{"compound": "monoclinic ordered SiS0.5Te1.5", "space_group": "Cm, no. 8", "method": "rVV10", "remark": "without LO-TO splitting", "top optical phonon [cm-1]": 484}
{"compound": "CsZnSb", "space_group": "P63/mmc", "method": "PET-MAD-S 1.6 (machine-learned potential)", "lowest optical phonon at the zone centre (negative if imaginary) [cm⁻¹]": 37.11, "mean lattice thermal conductivity at 300 K [W/(m K)]": 2.834, "lattice thermal conductivity across the c axis at 300 K [W/(m K)]": 3.565, "lattice thermal conductivity along the c axis at 300 K [W/(m K)]": 1.371, "mean lattice thermal conductivity at 300 K with a single isotope of each element [W/(m K)]": 2.883}